formula & space group & method & result \\
\hline
TiBaGe$_3$O$_9$ & P-6c2 & PET-MAD, harmonic, on a structure that the potential relaxed and DFT didn't & lowest zone-center optical phonon frequency (MLIP, imaginary shown as negative) 54 cm-1; highest Γ-point phonon frequency without LO-TO splitting (machine-learning potential) 904 cm-1; lowest cell-doubling zone-boundary phonon frequency (MLIP, imaginary modes shown as negative) -35 cm-1; frequency of the most unstable phonon mode with a machine-learned interatomic potential (negative, or 0 if all modes are stable) -35 cm-1; MLIP maximum phonon frequency 919 cm-1 \\
Bi$_3$Pb$_5$Te$_{10}$ & P-3m1 & a learned potential, harmonic, on a structure that the potential relaxed and DFT didn't & lowest zone-center optical phonon frequency (MLIP, imaginary shown as negative) 13 cm-1; highest Γ-point phonon frequency without LO-TO splitting (machine-learning potential) 136 cm-1; lowest cell-doubling zone-boundary phonon frequency (MLIP, imaginary modes shown as negative) 7 cm-1; frequency of the most unstable phonon mode with a machine-learned interatomic potential (negative, or 0 if all modes are stable) 0 cm-1; MLIP maximum phonon frequency 137 cm-1; MLIP-predicted mean phonon wavenumber 74 cm-1 \\
BiRbF$_4$ & P2$_1$/m & PET-MAD, harmonic (on a structure that the potential relaxed and DFT didn't) & lowest zone-center optical phonon frequency (MLIP, imaginary shown as negative) -45 cm-1; highest Γ-point phonon frequency without LO-TO splitting (machine-learning potential) 415 cm-1; lowest cell-doubling zone-boundary phonon frequency (MLIP, imaginary modes shown as negative) -42 cm-1; frequency of the most unstable phonon mode with a machine-learned interatomic potential (negative, or 0 if all modes are stable) -45 cm-1; MLIP maximum phonon frequency 446 cm-1 \\
Ga$_2$Ni$_3$Ba$_5$O$_{14}$ & P-3m1 & a learned potential, harmonic, on a structure that the potential relaxed and DFT didn't & lowest zone-center optical phonon frequency (MLIP, imaginary shown as negative) -77 cm-1; highest Γ-point phonon frequency without LO-TO splitting (machine-learning potential) 799 cm-1; lowest cell-doubling zone-boundary phonon frequency (MLIP, imaginary modes shown as negative) -76 cm-1; frequency of the most unstable phonon mode with a machine-learned interatomic potential (negative, or 0 if all modes are stable) -77 cm-1; MLIP maximum phonon frequency 815 cm-1 \\
Rb$_2$CsBN$_2$ & I4/mmm & a learned potential, harmonic, on a structure that the potential relaxed and DFT didn't & lowest zone-center optical phonon frequency (MLIP, imaginary shown as negative) 42 cm-1; highest Γ-point phonon frequency without LO-TO splitting (machine-learning potential) 1628 cm-1; lowest cell-doubling zone-boundary phonon frequency (MLIP, imaginary modes shown as negative) -19 cm-1; frequency of the most unstable phonon mode with a machine-learned interatomic potential (negative, or 0 if all modes are stable) -19 cm-1; MLIP maximum phonon frequency 1699 cm-1 \\